Simulation summary

Crystal	Space group	Theory	Maximum integrated spin magnetization within an atomic sphere [Bohr magnetons]
ScCr2Pd9 intermetallic	No. 123	DFT (r2SCAN)	3.45
Ti4RhPd3 intermetallic	No. 123	DFT (r2SCAN)	0.66